Simulation summary

Crystal & Case & Functional & Remark & Result \\
\hline
otherwise H-terminated Si(001)-(2×1) & reaction AsH2* + H* → AsH* + H2(g) (elimination from an adsorbed fragment; the group's H leaves with the other site's H) at neighbouring atoms of two dimers in one row (Si-AsH2 and Si-H), 2.36 nm² cell & RPBE//r²SCAN+rVV10 & not checked against measurements; a spin crossing wasn't calculated; its electronic state is in doubt; the saddle may be that of another motion & activation energy Ea 1.96 eV; energetic span of the reaction path, desorption included (largest rise from any state to a later one) 1.96 eV \\
the reaction B2* → 2 B* on Al-terminated Al3Ta(110) & - & r²SCAN+rVV10//rev-vdW-DF2 & the same calculation in rev-vdW-DF2 missed its lab check & activation energy from the adsorbed reactant 2.34 eV \\